{"compound": "PbSi7C2Ge6", "space_group": "Imm2", "system": "-0.8% uniaxial strain along [001]", "method": "r²SCAN", "longest Si–neighbour distance in the first coordination sphere [Å]": 2.308, "mean transverse strain ε_trans [%]": 0.284}